α-cristobalite SiO$_2$(101) with 4.9 Q³ silanols/nm², C atom (in C12H31AlN3; bonded to 2 H, N and C; C-N 1.45 Å, C-C 1.53 Å; one of 4 alike) of reacted Al(NEt2)3 (turned into C12H31AlN3 (with H from the slab, on O)), surface coverage 0.61 nm⁻² by HSE06 ΔSCF on r²SCAN+rVV10 geometries (remark: not checked against measurements; other products may be lower) => core-level C 1s binding-energy shift (relative to C bonded to 2 H, N and C in gaseous Al(NEt2)3) 0.08 eV
monoclinic (P21/c) Hf0.5Zr0.5O2 with Sc on 9.38% of the cation sites and P on 9.38% of the cation sites, stress-free, one quasi-random Hf13Zr13Sc3P3O64 cell by PBEsol (remark: not checked against measurements) => shortest lattice parameter of the pseudocubic cell 5.130 Å, intermediate-length cell edge in the pseudocubic setting 5.190 Å, longest cell edge in the pseudocubic setting 5.350 Å